DFT results

| compound | case | functional | remark | result |
|---|---|---|---|---|
| α-cristobalite SiO2(101) with 4.9 single silanols per nm² | band of the O-H stretch of OH bonded to Si (one mode per cell) at the reacting site after the step O-HfCl3* + iPrOH → O-HfCl2(OiPr)* + HCl (earlier: HfCl4 binds at O-H and loses Cl as HCl), 1.6 nm² cell | rev-vdW-DF2 | the product may have lower forms | mean length of the stretching bonds 0.974 Å |
| OH/Ni2Al3(10-11) adlayer system with Al termination | surface cell area 1.21 nm² | rev-vdW-DF2 | - | work function (9.9 per nm²) 3.56 eV; mean Bader charge per adsorbate (9.9 per nm²) -0.89 e |
| Co(Me-amd)2 adsorbed on Si-terminated CoSi2(111) precovered with 8.1 Cl per nm² | 1.49 nm² cell, Me-amd: N,N'-dimethylacetamidinate | optB88-vdW//rev-vdW-DF2 | the same calculation in rev-vdW-DF2 missed its lab check on clean surfaces; the surface itself rearranges; includes a transfer of charge that depends on the cell, and is probably overstated | adsorption energy (negative if bound) -2.05 eV |
| hydroxylated α-Al2O3(0001) (15.3 bridging OH nm⁻²) | reaction O-H* + AlHMe2 → O-AlMe2* + H2 (first ligand exchange), 1.37 nm² supercell | r2SCAN+rVV10 | other bonds change too | change in the cell's outward dipole (at the transition state, from the surface before the step) -0.52 e Å; highest occupied level of the slab (after the step, with any gaseous product gone, relative to vacuum) -5.79 eV; lowest unoccupied level of the slab (after the step, with any gaseous product gone, relative to vacuum) -0.93 eV; change in the cell's outward dipole (after the step, with any gaseous product gone, from the surface before the step) -0.44 e Å |
| alpha-tin(II) oxide | complex of a Na-on-Sn substitution and an O vacancy, q = +1 | DFT-r2SCAN | such values missed their lab check | initial-state O 1s binding-energy shift from the perfect crystal (one atom 4.9 Å from the defect's centre) 0.42 eV; initial-state O 1s binding-energy shift from the perfect crystal (one atom 6.0 Å from the defect's centre) 0.29 eV |
| amorphous indium gallium zinc oxide with an atomic ratio of In:Ga:Zn = 2:3:1 | O atom (bonded to 2 In and 1 Ga at 1.86 to 2.11 Å), pristine structure from quench run 6 | HSE06 on r2SCAN geometries | such values missed their lab check; a learned potential made the glass | quadrupole coupling C_Q of ¹⁷O 4.82 MHz |
| a single Zr adatom at an A step (with a square microfacet) of Rh(111) | - | DFT-PBEsol | the same calculation in r2SCAN+rVV10 missed its lab check on metal adatoms | adsorption energy at the step's foot, from the free atom (negative if bound) -9.303 eV |
| initially unpassivated, dimerized silicon (100) in the buckled p(2×2) structure, after adsorbing 10.2 nitrogen atoms per nm² | removal of one surface atom as Si(g), 1.18 nm² surface cell | HSE06//r2SCAN+rVV10 | not checked against measurements; a rebuilt layer, which a real surface needn't reach; an upper bound | removal energy (at the easiest site found, with any ligands taken from the surface) 3.75 eV |